* alpha-FeF3, start: r²SCAN: spin-polarised G0W0@r2SCAN energy of the lowest unoccupied d state above the CBM (G0W0 from r2SCAN) 0.00 eV